Task: estimate the r²SCAN result for In2Ga3P4Sb (space group Cm, No. 8).
Answer: avg. NN distance at the Ga site (4 neighbors) 2.431 Å

Task: estimate the r²SCAN result for In2Ga4PSb5 (space group Cm, No. 8).
Answer: avg. NN distance at the Ga site (4 neighbors) 2.646 Å

Q: What does r2SCAN+D3(BJ) give for Ga2SeS (space group Cm, No. 8)?
A: The avg. NN distance at the Ga site (4 neighbors) is 2.419 Å.

Q: What does r²SCAN give for MgGa2Se2S2 (space group C2, No. 5)?
A: The avg. NN distance at the Ga site (4 neighbors) is 2.362 Å.

Task: estimate the HSE result for Li2Ga2SiS6 (space group Cc, No. 9).
Answer: avg. NN distance at the Ga site (4 neighbors) 2.306 Å

Q: What does GGA-PBEsol give for GaSb2Se (space group C2/m, No. 12)?
A: The avg. NN distance at the Ga site (4 neighbors) is 2.551 Å.